First-principles data

- Sr2TiRuO6 in I4/m, at 5 GPa: SevenNet-l3i5 (machine-learned potential) frequency of the lowest Γ-point optical mode (negative values denote imaginary frequencies) 21.58 cm^-1
- In3GaSe2S2 in Cm: DFT (LDA) frequency of the lowest Γ-point optical mode (negative values denote imaginary frequencies) 45.94 cm^-1
- manganese germanide (Mn2Ge) in P63/mmc, (0001) biaxial strain, ε = +1%: SevenNet-0 (machine-learned potential) frequency of the lowest Γ-point optical mode (negative values denote imaginary frequencies) -97.55 cm^-1
- PbSi4C in Imm2: hybrid DFT (HSE06) frequency of the lowest Γ-point optical mode (negative values denote imaginary frequencies) 64.75 cm^-1
- Nb3SeO8 in C2/m: r²SCAN+D3(BJ) frequency of the lowest Γ-point optical mode (negative values denote imaginary frequencies) -395.1 cm^-1
- cubic spinel ZnV2O4: DFT (r2SCAN) (remark: not the ground state; doubtful: the run may have ended in a false, metastable or unconverged electronic or spin state) frequency of the lowest Γ-point optical mode (negative values denote imaginary frequencies) -1205 cm^-1
- intermetallic CoCu2Sn2 in P-6m2: DFT (r2SCAN) frequency of the lowest Γ-point optical mode (negative values denote imaginary frequencies) 105.7 cm^-1
- CoPdGe4 in R-3m, -3% biaxial strain in the (0001) plane, other dimensions held: DFT (PBEsol) frequency of the lowest Γ-point optical mode (negative values denote imaginary frequencies) 64.52 cm^-1